r²SCAN with HSE06 band edges run on alpha-Al2O3 [R-3c], K on Al's site, in the growth that favours it most, with chemical potentials relative to the elements of -2.77 eV for K and -6.62 eV for Al (remark: not converged with the cell's size; not checked against measurements) finished: formation energy with Fermi level at valence band top (charge -2) = 12.33 eV, formation energy with Fermi level in mid gap = 4.22 eV
ωB97M-V/SMD//B3LYP-D4 with no outer waters run on aqueous conversion of [Ce(C3H3O4)(H2O)7]²⁺ (capped square antiprismatic, doublet, ligand bound by 2 carboxyl O, protonated at carboxyl O) to [Ce(C3H3O4)(H2O)8]²⁺ (tricapped trigonal prismatic, doublet, ligand bound by 1 carboxyl O, protonated at carboxyl O), balanced by liquid water; ligand, in any protonation state: malonate (remark: not checked against measurements) finished: standard Gibbs energy change at 25 °C = 1.5 kJ/mol
rev-vdW-DF2 run on Ru(dmbd) adsorbed on Ru(10-11), dmbd: 2,3-dimethylbutadiene finished: net Bader charge on the adsorbate = -0.24 e, work function change on adsorption (one adsorbate per 0.93 nm²) = -1.14 eV, highest harmonic wavenumber of the adsorbate = 3049 cm-1
r²SCAN+rVV10 run on clean p(2×2)-reconstructed Si₀.₅Ge₀.₅(100) surface with asymmetric dimers, C atom (in CH3; bonded to 3 H, and to Si of the surface) of reacted AlMe3 (split into C2H6Al (on Ge and Si) and CH3 (on Si)), coverage 0.82 per nm² (remark: one random arrangement of the alloy; other products may be lower) finished: bond length C-H = 1.09 Å, bond length C-Si (to the surface) = 1.88 Å, height above the adsorbate-free surface's top heavy atom = 1.3 Å
HSE06 run on InTaS2 [P63/mmc], r2SCAN structure (remark: without dispersion, so weakly bound layers or chains may lie too far apart) finished: mean Fermi velocity = 5.80 ×10⁵ m/s
r²SCAN on r²SCAN+rVV10 geometries run on polar o-phase (Pca21) Hf₀.₅Zr₀.₅O₂ (100) film with 6 layers of metal ions and vacuum on both sides, polar axis c, Hf and Zr in alternate planes, 1×2 cell, bare, doped with 1 Sr for Hf and 1 O vacancy per 51 Å² cell, dopants in the second cation layer at the face with the lower vacuum level before doping (remark: the same calculation in r2SCAN+rVV10 missed its lab check; includes a lasting rearrangement of the host) finished: segregation energy from the film's middle (negative if favorable) = -0.639 eV per Sr
r²SCAN ΔSCF on HSE06 geometries run on SiO₂ on polar GaN surfaces, Si atom (bonded to 4 O at 1.58 to 1.78 Å; 2.7 Å from the defect's centre; 2.5 Å into the amorphous SiO2 from the interface at the Ga face (0001) of GaN) at a Ga dangling bond (backed by three N) with added H (charge +2; 1.1 Å into the amorphous SiO2 from the interface at the Ga face (0001) of GaN) in a stack (remark: atoms' shifts narrowly missed their lab check; one small model of the interface; the passivant doesn't stay bonded at the defect; a bond of the stack has broken; the defect has rebonded away from its first site; the frozen core made Si's shifts 12% too large in test molecules) finished: core-level Si 2p binding-energy shift (relative to the same atom without the defect) = 1.89 eV
PBE0-D3(BJ)//ωB97X-D3(BJ) run on gas-phase dissociative ionization e⁻ + Si(NMe2)2 → Si(NMe2) + NMe2⁺ + 2 e⁻ (remark: not checked against measurements; a ground state's spin is unsure; the ion is taken intact, though it has a lower isomer) finished: thermochemical threshold energy at 0 K = 12.06 eV
HSE06-D3(BJ)//r²SCAN+rVV10 run on OH-terminated amorphous TiO₂ (4.1 OH nm⁻²), reaction [C4H12NSi]* + Ru(tmm)(CO)3 → [C4H12NSi]Ru(tmm)(CO)2* + CO (Ru(tmm)(CO)3 = tricarbonyl(trimethylenemethane)ruthenium) at a full inhibitor layer of bis(dimethylamino)dimethylsilane (bound by SiMe2(NMe2)2 + H* → SiC4H12N* + C2H7N; 2.0 per nm²), less one molecule per cell,, 1.46 nm² cell (remark: not checked against measurements; one patch of a glass that a learned potential made) finished: reaction energy (from the separated reactants to the adsorbed products) = 0.91 eV, reaction energy (from the separated reactants to the separated products) = 1.20 eV
RPBE on rescaled rev-vdW-DF2 geometries run on Al in place of one Mo atom 0.7 Å below the stepped Mo(321) surface (remark: the same calculation in rev-vdW-DF2 missed its lab check on pure metals) finished: substitution energy (Al taken from solid Al, Mo returned to solid Mo) = -1.21 eV, segregation energy (from the like site 4.0 Å deep, negative if this site is favored) = -0.71 eV
r²SCAN-D4//ωB97X-D3(BJ) run on the gas-phase dissociative ionization e⁻ + HfMeCl → HfMe⁺ + Cl + 2 e⁻ (remark: not checked against measurements) finished: thermochemical threshold energy at 0 K = 11.62 eV
optB88-vdW//rev-vdW-DF2 run on Al(N(CH₃)₂)2(2,4-pentanedionate) adsorbed on a (110)-oriented IrAl substrate with a mixed Al/Ir terminating layer, acac: acetylacetonate (remark: the same calculation in rev-vdW-DF2 missed its lab check on binding energies) finished: harmonic free energy of adsorption at 10 Pa (200 °C) = -0.78 eV, harmonic free energy of adsorption at 10 Pa (300 °C) = -0.39 eV, harmonic free energy of adsorption at 10 Pa (400 °C) = -0.01 eV
LC-ωPBE-D3(BJ)/SMD//B3LYP-D4 run on hydrolytic Si–N scission by the acid H₃O⁺(aq) in a Si(OH)₃-NH₂ cluster representing silicon nitride, 6 further explicit waters, etchant at 1 mol/L, associative path (remark: this method missed its lab check) finished: Gibbs energy of the reactant complex relative to the separated reactants (25 °C) = -11.0 kJ/mol, Gibbs energy of the first transition state relative to the separated reactants (Si-O forms, 25 °C) = 8.3 kJ/mol, Gibbs energy of the first intermediate relative to the separated reactants (adduct, 25 °C) = -15.3 kJ/mol, Gibbs energy of the second intermediate relative to the separated reactants (adduct, 25 °C) = -9.0 kJ/mol, Gibbs energy of the third transition state relative to the separated reactants (Si-N breaks, 25 °C) = 15.3 kJ/mol, Gibbs energy of the product complex relative to the separated reactants (25 °C) = -74.4 kJ/mol
HSE06 ΔSCF on r²SCAN+rVV10 geometries run on bare AlN(10-10), N atom (in C2H6N; bonded to 2 C, and to Al of the surface) of reacted SiMe2(NMe2)2 (split into C4H12NSi (on Al and N) and C2H6N (on Al)), coverage 1.08 per nm² (remark: its lab check passed, but had no case like this; other products may be lower) finished: core-level N 1s binding energy (from the vacuum level of the adsorbate-free surface, calibrated to one measured line) = 402.41 eV, core-level N 1s binding-energy shift (relative to the substrate's own line) = 1.29 eV
rev-vdW-DF2//r²SCAN+rVV10 run on OH-terminated amorphous SiO₂ (4.1 OH nm⁻²), reaction O-H* + Hf(OtBu)4 → O-Hf(OtBu)3* + tBuOH (Hf(OtBu)4 = tetrakis(tert-butoxo)hafnium) at a full inhibitor layer of bis(dimethylamino)dimethylsilane (bound by SiMe2(NMe2)2 + H* → SiC4H12N* + C2H7N; 2.1 per nm²), 1.45 nm² cell (remark: not checked against measurements; one patch of a glass that a learned potential made; the slab has a lower form) finished: transition-state energy (relative to the separated reactants) = 1.00 eV, reaction energy (from the separated reactants to the adsorbed products) = 0.35 eV, reaction energy (from the separated reactants to the separated products) = 0.34 eV
harmonic transition-state theory on RPBE//rev-vdW-DF2 run on the reaction Al(N(CH3)2)3I* → Al(N(CH3)2)3* + I* on Al-terminated Al3Ta(110) finished: log10 of the forward rate constant in s⁻¹ (200 °C) = 9.6, log10 of the forward rate constant in s⁻¹ (300 °C) = 10.3, log10 of the forward rate constant in s⁻¹ (400 °C) = 10.8, log10 of the backward rate constant in s⁻¹ (300 °C, per site at unit coverages) = 1.8
r²SCAN run on MoSi2 [I4/mmm], free-standing 1.13 nm thick (110) film, 5 atomic layers, with 5.6 H atoms/nm² adsorbed in an ordered layer on the top face (remark: not checked against measurements) finished: adsorption energy per H atom (against ½ H2, negative if bound, without zero-point energy) = -0.24 eV
LDA run on Pca2₁ Hf₀.₅Zr₀.₅O₂ with 6.25% Gd on cation sites, compensated by vacancies on 1.56% of O sites, (111) film at -3% biaxial strain, one quasi-random Hf15Zr15Gd2O63 cell, single domain, axis 1 the long one and 3 along the polarization as counted from fluorite (remark: not checked against measurements) finished: elastic constant C44 = 81 GPa, elastic constant C55 = 80 GPa, elastic constant C66 = 123 GPa
LDA run on rutile TiO₂ with 2 Y_Ti and 1 V_O per 16-f.u. cell, lowest arrangement found, stress-free, space group P1, the ideal rutile cell's axes a ≤ b (remark: not checked against measurements; the rutile cell is partly reconstructed; the rutile cell can't hold a distortion that may lower it; the cell is polar, so this may be a frozen ferroelectric's response; undoped rutile TiO2 comes out much too soft; includes local shifts around the defects) finished: ionic polarization from formal charges = 10.4 μC/cm²
HSE06 on r²SCAN geometries run on amorphous multicomponent oxide with In, Ga and Zn cations in a mole ratio of 1:3:2, Zn atom (neighbours O at 1.92, 1.94, 1.95 and 2.08 Å; nearest metal Zn at 2.80 Å; 2.45 Å from the defect) at interstitial H (charge 0; as H on metal; nearest metals Zn at 1.9 Å, Zn at 2.5 Å, Ga at 2.5 Å, Zn at 2.7 Å and Ga at 3.0 Å) (remark: a learned potential made the glass; the structure isn't a minimum in HSE06; the isotropic part lacks core polarization; this form is never the stable one in HSE06) finished: isotropic ⁶⁷Zn hyperfine coupling = -10.3 MHz, principal ⁶⁷Zn hyperfine value (smallest in size) = -9.6 MHz, principal ⁶⁷Zn hyperfine value (middle in size) = -10.7 MHz, principal ⁶⁷Zn hyperfine value (largest in size) = -10.8 MHz
PBEsol on HSE06 geometries run on hafnium silicate [I4₁/amd], substitutional N on the O site, charge +2, spin 1/2, about C1 symmetry, nucleus: O with 1 N at 1.41 Å, 1 Si at 1.77 Å and 2 Hf at 2.46 to 2.49 Å, 1.41 Å from the atom with the most spin (remark: a lower, rearranged state exists) finished: isotropic ¹⁷O hyperfine coupling a = -12.3 MHz, axial ¹⁷O hyperfine coupling b (A∥ = a + 2b) = -14.2 MHz, quadrupole coupling eQVzz/h of ¹⁷O = -11.9 MHz, net spin on the atom (in its Voronoi cell) = 0.075 electrons
LAK on r²SCAN geometries run on non-crystalline In-Ga oxide of metal composition In:Ga = 1:1, O atom (bonded to 2 In and 1 Ga; 3.38 Å from the defect) at interstitial H (charge -1; as a hydroxyl; nearest metals In at 2.4 Å, Ga at 2.5 Å, In at 2.5 Å, In at 2.7 Å and Ga at 3.0 Å) (remark: such values missed their lab check; a learned potential made the glass; metals trap two of the electrons, and in HSE06 such forms are almost never as stable as charge +1; includes a lasting rearrangement of the glass) finished: quadrupole coupling C_Q of ¹⁷O = 4.64 MHz
r²SCAN-D4//ωB97X-D3(BJ) run on the gas-phase ion-pair formation e⁻ + triaz → CH3CHNNNCH(CH3)2⁺ + CH3⁻ + e⁻, parent molecule: the neutral radical of the 1,3-diisopropyltriazenido ligand (remark: not checked against measurements) finished: thermochemical threshold energy at 0 K = 9.15 eV
HSE06 run on oxygen monovacancy in the near-interface region of nitrogen-incorporated SiO₂ on the 4H-SiC polar faces, 3.4 Å into the amorphous SiO2 from interface 2, the C face, (000-1), of 4H-SiC against nitrided SiO2, at a site bonded to 2 Si (remark: one site in one model) finished: net spin moment (charge state 0) = 0.00 μB, shortest distance across the vacancy, Si-Si (charge state 0) = 2.36 Å